1. CaRhSn₂ (space group Cmcm, no. 63), (001) slab, slab thickness = 3.7 Å: HSE06 theoretical E_gap 0.0 eV
2. Se₁₀Sn₄V (space group C2/m, no. 12): HSE06+D3(BJ) theoretical E_gap 0.0 eV
3. Pt2AgB (space group R3m), (11-20) surface, 7.6 Å film: PBEsol theoretical E_gap 0.0 eV
4. Hf₂Si, (100) slab, thickness ≈ 10 Å, Ti substituted for the outermost Hf: r2SCAN theoretical E_gap 0.0 eV
5. K₂PbSeTe (space group P2₁/m, no. 11), (010) slab, slab thickness = 11.3 Å: HSEsol theoretical E_gap 1.9 eV
6. Ba₂ClInO₃ (space group P4/nmm, no. 129), (100) slab, slab thickness = 10.5 Å: PBEsol theoretical E_gap 1.7 eV
7. AuBi₆Ni₂Pt (space group Pm, no. 6): HSE06 theoretical E_gap 0.0 eV
8. MnNb₅Ni₂Ta₄ (space group C2/m, no. 12): HSE06 theoretical E_gap 0.0 eV
9. IrRhSi₂Zn₄, (112̄0) slab, thickness ≈ 8 Å: HSE06 theoretical E_gap 0.0 eV
10. Fe₂NiPt (space group I4/mmm, no. 139), (100) slab, slab thickness = 3.6 Å: HSE06 theoretical E_gap 0.0 eV
11. Ag₄PdSn (space group C2/m, no. 12), (010) slab, slab thickness = 8.5 Å: optB88-vdW theoretical E_gap 0.0 eV
12. Pt₄RhTa₅ (space group P4/mmm, no. 123): BLYP theoretical E_gap 0.0 eV
13. AgCaGaMgSe₄ (space group I4̄, no. 82): DD-PBE0 theoretical E_gap 2.6 eV
14. C₆Ca₃Mg (space group Pm, no. 6): Hartree-Fock theoretical E_gap 7.3 eV
15. CuSeTe (space group P2₁3, no. 198): LDA theoretical E_gap 0.0 eV [observed: CuSeTe (phase not stated): band gap = 0 eV (a metal, no gap)]
16. Ti3NbRu4 (space group P4/mmm), (110) surface, 10.8 Å film: HSE06 theoretical E_gap 0.0 eV